antiferrodistortive SrTiO3, tungsten dopant on a titanium site, q = +2 by r2SCAN (remark: such values missed their lab check, which had only other elements) → mean initial-state Sr 3d binding energy shift of 6 atoms at 3.4 Å from the defect centre, relative to the pristine crystal 0.03 eV, mean initial-state Sr 3d binding energy shift of 2 atoms at 3.5 Å from the defect centre, relative to the pristine crystal 0.03 eV, Ti 2p EB(defective) − EB(pristine) in the initial-state picture for an atom 4.0 Å from the defect centre 0.03 eV, Ti 2p EB(defective) − EB(pristine) in the initial-state picture for an atom 5.5 Å from the defect centre 0.04 eV